Calculated properties

* Ru2La2B2C (C2/m): r²SCAN ⟨q_Bader⟩(La) 1.54 e, ⟨q_Bader⟩(Ru) -0.29 e, ⟨q_Bader⟩(B) -0.64 e, ⟨q_Bader⟩(C) -1.22 e
* PdCa4 (I41/amd): r²SCAN bulk elastic modulus 25 GPa
* Al2MnHf6 (P-62m): r²SCAN+SOC anisotropy constant K 0.76 MJ/m³, magnetocrystalline energy 0.84 meV per magnetic atom
* C16H10ClCuN5O (P-1): r²SCAN+rVV10 zz component of the Cu electric-field-gradient tensor in its principal axis system 2.42 ×10²¹ V/m², EFG asymmetry parameter η at the Cu site 0.99, absolute value of the nuclear quadrupole coupling constant of copper 12.9 MHz, highest Cu NQR frequency 7.41 MHz, zz component of the O electric-field-gradient tensor in its principal axis system 12.0 ×10²¹ V/m², EFG asymmetry parameter η at the O site 0.58
* UIrGe2 (Immm): r²SCAN ⟨q_Bader⟩(U) 1.60 e, ⟨q_Bader⟩(Ir) -1.29 e, ⟨q_Bader⟩(Ge) -0.15 e
* MnK2Po2 (Ibam): r²SCAN+rVV10 potassium 3p occupation number per atom 6.0, centroid of the occupied K 3p PDOS (E_VBM = 0) -13.96 eV, manganese 3d occupation number per atom 5.4, centroid of the occupied Mn 3d PDOS (E_VBM = 0) -2.72 eV, polonium 6p occupation number per atom 5.1, centroid of the occupied Po 6p PDOS (E_VBM = 0) -1.29 eV
* PuMg2N3 (Pnma): r²SCAN density of states effective mass for electrons 16 mₑ, effective density of states in the conduction band at 300 K 1.5e+21 per cm³, energy separation to the next conduction band of the same spin 0.00 eV, hole effective mass 2.5 mₑ, DOS effective mass m*_DOS (holes) 3.5 mₑ, Nv at 300 K 1.7e+20 per cm³
* Au2Y3Si4 (C2/m): r²SCAN (remark: metallic, and in good metals electrons carry most of the heat) ratio of bulk to shear moduli (K/G) 1.70, P-wave velocity VP 5.21 km/s, speed of sound (transverse waves) 2.99 km/s, average speed of sound 3.32 km/s, Debye temperature 363 K, κ_min 0.84 W/mK